Computed values

crystal	space group	case	theory	remark	result
Cs2PdI6	I4/mmm	+1% biaxial strain in the (001) plane	WC	-	ΔE vs. the undeformed cell 0.721 meV/atom; average in-plane stress (tensile positive) 0.318 GPa
PbSi<sub>2</sub>	C2/m, monoclinic	under biaxial strain of +1.6% in the (001) plane, other dimensions fixed	PET-OMat-S (machine-learned potential)	-	ΔE vs. the undeformed cell 5.349 meV/atom; average in-plane stress (tensile positive) 1.958 GPa
Ru<sub>2</sub>ReYSi<sub>2</sub>	Cmmm, orthorhombic	-2% axial strain in the [100] direction	GGA-PBE	-	ΔE vs. the undeformed cell 5.435 meV/atom; applied uniaxial stress (σ > 0 for tension) -5.045 GPa
CoNi3O4	P2/m	+1.5% uniaxial strain along [100]	rigid-ion Morse (force field)	-	ΔE vs. the undeformed cell 1.758 meV/atom; applied uniaxial stress (σ > 0 for tension) 4.025 GPa
ordered PbSe<sub>0.125</sub>Te<sub>0.875</sub>	C2/m, monoclinic	+0.8% axial strain in the [010] direction	GFN1-xTB (tight binding)	-	ΔE vs. the undeformed cell 0.323 meV/atom; applied uniaxial stress (σ > 0 for tension) 0.428 GPa
PtMg<sub>2</sub>Li	Fm-3m, cubic	under biaxial strain of +1% in the (111) plane	PET-OMAD-S (machine-learned potential)	-	ΔE vs. the undeformed cell 1.577 meV/atom; average in-plane stress (tensile positive) 1.556 GPa
ordered In<sub>0.25</sub>Al<sub>0.75</sub>Sb	Pmm2, orthorhombic	under biaxial strain of -2.25% in the (100) plane, other dimensions fixed	MACE-MPA-0 (machine-learned potential)	-	ΔE vs. the undeformed cell 12.14 meV/atom; average in-plane stress (tensile positive) -2.923 GPa
ZnSiN<sub>2</sub>	P2<sub>1</sub>/c, monoclinic	under biaxial strain of -1.5% in the (001) plane, other dimensions fixed	SevenNet-l3i5 (machine-learned potential)	-	ΔE vs. the undeformed cell 6.167 meV/atom; average in-plane stress (tensile positive) -6.090 GPa
ordered Si<sub>0.5</sub>Ge<sub>2.5</sub>N<sub>4</sub>	Pm, monoclinic	under biaxial strain of +1.5% in the (001) plane, other dimensions fixed	SevenNet-l3i5 (machine-learned potential)	-	ΔE vs. the undeformed cell 6.996 meV/atom; average in-plane stress (tensile positive) 5.903 GPa
Ga<sub>2</sub>CuInO<sub>4</sub>	P-6m2, hexagonal	under biaxial strain of +1.6% in the (10-10) plane	PBE+U	-	ΔE vs. the undeformed cell 4.818 meV/atom
GaIn<sub>2</sub>As<sub>3</sub>	Imm2, orthorhombic	under biaxial strain of +1% in the (001) plane	PBE+D3(BJ)	-	ΔE vs. the undeformed cell 1.257 meV/atom; average in-plane stress (tensile positive) 0.744 GPa
Al<sub>8</sub>MoTi<sub>3</sub>	Imm2, orthorhombic	-3% axial strain in the [100] direction	PET-OMat-S (machine-learned potential)	-	ΔE vs. the undeformed cell 4.014 meV/atom; applied uniaxial stress (σ > 0 for tension) -2.851 GPa
tetragonal TiBaO<sub>3</sub>	-	under biaxial strain of +2.4% in the (100) plane, other dimensions fixed	PET-OMAD-S (machine-learned potential)	-	ΔE vs. the undeformed cell 11.77 meV/atom; average in-plane stress (tensile positive) 5.761 GPa
rock-salt SnTe	Fm-3m	-3% biaxial strain in the (001) plane	GGA-PBEsol	-	ΔE vs. the undeformed cell 27.36 meV/atom; average in-plane stress (tensile positive) -5.098 GPa
PtCo<sub>6</sub>Fe<sub>5</sub>	Pmmm, orthorhombic	+5.4% shear, axes [100] and [001]	PET-OMat-S (machine-learned potential)	-	ΔE vs. the undeformed cell 13.46 meV/atom; shear stress 6.804 GPa
SrKCO<sub>3</sub>F	P-6m2, hexagonal	under biaxial strain of -1% in the (0001) plane	GGA-PBE	-	ΔE vs. the undeformed cell 1.477 meV/atom; average in-plane stress (tensile positive) -1.143 GPa
beta-tridymite SiO<sub>2</sub>	-	-2.4% axial strain in the [11-20] direction	r2SCAN meta-GGA	-	ΔE vs. the undeformed cell 5.158 meV/atom; applied uniaxial stress (σ > 0 for tension) -3.925 GPa
Zn<sub>2</sub>AuNi<sub>2</sub>Ti	P4mm, tetragonal	under biaxial strain of -0.8% in the (100) plane	PET-OMAD-S (machine-learned potential)	-	ΔE vs. the undeformed cell -0.030 meV/atom; average in-plane stress (tensile positive) 0.124 GPa
ordered YSc<sub>0.5</sub>In<sub>0.5</sub>N<sub>2</sub>	P2/m, monoclinic	under biaxial strain of -1.5% in the (010) plane, other dimensions fixed	MACE-MPA-0+D3(BJ) (machine-learned potential)	-	ΔE vs. the undeformed cell 8.127 meV/atom; average in-plane stress (tensile positive) -6.826 GPa
ε-In<sub>2</sub>S<sub>3</sub>	-	under biaxial strain of +2.4% in the (0001) plane	BLYP	-	ΔE vs. the undeformed cell 10.08 meV/atom; average in-plane stress (tensile positive) 2.611 GPa
ordered Ge<sub>0.75</sub>Si<sub>0.25</sub>O<sub>2</sub>	R-3, rhombohedral	under biaxial strain of -2.4% in the (0001) plane	SevenNet-l3i5 (machine-learned potential)	-	ΔE vs. the undeformed cell 17.14 meV/atom; average in-plane stress (tensile positive) -13.72 GPa
tetragonal HfO<sub>2</sub>	-	+1% axial strain in the [001] direction	GGA-PBEsol	-	ΔE vs. the undeformed cell 0.922 meV/atom; applied uniaxial stress (σ > 0 for tension) 3.078 GPa
CoIrSi<sub>2</sub>	P2<sub>1</sub>, monoclinic	-1% axial strain in the [100] direction	GGA-PBEsol	-	ΔE vs. the undeformed cell 0.826 meV/atom; applied uniaxial stress (σ > 0 for tension) -2.229 GPa
TbTe2	P4/nmm	+2.25% biaxial strain in the (001) plane	SevenNet-0 (machine-learned potential)	-	ΔE vs. the undeformed cell 6.346 meV/atom; average in-plane stress (tensile positive) 1.575 GPa
ordered Ga<sub>0.125</sub>Al<sub>0.875</sub>As	C2/m, monoclinic	-0.75% axial strain in the [100] direction	GFN1-xTB (tight binding)	doubtful: it relaxed to a cell whose proportions differ from the given one's by over 8%	ΔE vs. the undeformed cell 0.122 meV/atom; applied uniaxial stress (σ > 0 for tension) -1.008 GPa
LaSO	Cmce	-1.5% uniaxial strain along [100]	MACE-MPA-0 (machine-learned potential)	-	ΔE vs. the undeformed cell 1.182 meV/atom; applied uniaxial stress (σ > 0 for tension) -1.269 GPa
Ag	Fm-3m	+3% uniaxial strain along [110]	EAM (force field)	-	ΔE vs. the undeformed cell 4.010 meV/atom; applied uniaxial stress (σ > 0 for tension) 2.300 GPa
Li<sub>2</sub>Si<sub>2</sub>O<sub>5</sub>	Ccc2, orthorhombic	under biaxial strain of +1% in the (001) plane	GGA-PBEsol	-	ΔE vs. the undeformed cell 1.052 meV/atom; average in-plane stress (tensile positive) 1.804 GPa
Co<sub>3</sub>Pt<sub>4</sub>Fe	P-4m2, tetragonal	under biaxial strain of -0.75% in the (001) plane	MACE-MPA-0 (machine-learned potential)	-	ΔE vs. the undeformed cell 1.493 meV/atom; average in-plane stress (tensile positive) -2.374 GPa
21R-SiC	R3m, rhombohedral	-0.5% axial strain in the [0001] direction	GGA-PBEsol	-	ΔE vs. the undeformed cell 0.444 meV/atom; applied uniaxial stress (σ > 0 for tension) -2.700 GPa
In2SbBi	R3m	-0.8% biaxial strain in the (0001) plane	PET-OMAD-S (machine-learned potential)	-	ΔE vs. the undeformed cell 1.013 meV/atom; average in-plane stress (tensile positive) -0.576 GPa
ZrSiTe	P4/nmm, tetragonal	under biaxial strain of -0.5% in the (100) plane	r2SCAN+rVV10	-	ΔE vs. the undeformed cell 0.511 meV/atom; average in-plane stress (tensile positive) -0.674 GPa